At the PBE level, InCu3O2 (space group R-3m) (at 10 GPa) shows an electronic DOS in a window of about ±0.2 eV centered on the Fermi energy of 0.135 states/eV per atom.
According to rev-vdW-DF2, orthorhombic PdPtSi$_2$ (space group Pmc2$_1$, No. 26) (+1% [001] uniaxial strain) has an electronic DOS in a window of about ±0.2 eV centered on the Fermi energy of 0.247 states/eV per atom, an energy relative to the unstrained structure of 0.850 meV atom⁻¹ and a uniaxial stress (+ tensile, − compressive) of 1.769 GPa.
According to rev-vdW-DF2, MoReS3Se (space group P3m1) (+3% uniaxial strain along [1-100], other dimensions held) has an electronic DOS in a window of about ±0.2 eV centered on the Fermi energy of 0.492 states/eV per atom.
At the PBE level, tetragonal RuSrO$_2$S (space group P4/mmm, No. 123) shows an electronic DOS in a window of about ±0.2 eV centered on the Fermi energy of 0.683 states/eV per atom and a spin polarisation in the vicinity of the Fermi level of 16.55 %.
At the r²SCAN level, tetragonal dinickel boride (space group I4/mcm, No. 140) (at the lattice parameters of Fe$_2$B) shows an electronic DOS in a window of about ±0.2 eV centered on the Fermi energy of 0.588 states/eV per atom.
According to revPBE, orthorhombic Ru$_2$SbS (space group Pmm2, No. 25) has an electronic DOS in a window of about ±0.2 eV centered on the Fermi energy of 0.534 states/eV per atom and an average band velocity magnitude at E$_F$ of 3.631 10⁵ m/s.
According to LAK, orthorhombic WTaN$_2$ (space group Imm2, No. 44) ([100]–[001] shear strain: +2.25%) has an electronic DOS in a window of about ±0.2 eV centered on the Fermi energy of 0.344 states/eV per atom and an average band velocity magnitude at E$_F$ of 5.404 10⁵ m/s.
At the PBEsol level, Ti2TaWN4 (space group P3m1) (-1.5% biaxial strain in the (0001) plane) shows an electronic DOS in a window of about ±0.2 eV centered on the Fermi energy of 0.388 states/eV per atom, an energy relative to the unstrained structure of 11.30 meV atom⁻¹ and a mean in-plane stress σ$_∥$ (positive = tensile) of -12.21 GPa.
According to revPBE, orthorhombic BiAlAg$_6$ (space group Pmm2, No. 25) (+1.5% [010] uniaxial strain) has an electronic DOS in a window of about ±0.2 eV centered on the Fermi energy of 0.284 states/eV per atom.
According to rev-vdW-DF2, hexagonal VWSe$_2$Te$_2$ (space group P$\bar{6}$m2, No. 187) has an electronic DOS in a window of about ±0.2 eV centered on the Fermi energy of 0.332 states/eV per atom, a spin polarisation in the vicinity of the Fermi level of -20.05 % and a largest on-site spin moment of 0.803 Bohr magnetons.
At the WC level, ZrN (space group P63/mmc) (remark: doubtful) shows an electronic DOS in a window of about ±0.2 eV centered on the Fermi energy of 0.409 states/eV per atom and an average band velocity magnitude at E$_F$ of 6.331 10⁵ m/s.
According to PBEsol, IrCo2NiAl4 (space group P4/mmm) has an electronic DOS in a window of about ±0.2 eV centered on the Fermi energy of 0.423 states/eV per atom, a spin polarisation in the vicinity of the Fermi level of 31.08 % and a largest on-site spin moment of 0.395 Bohr magnetons.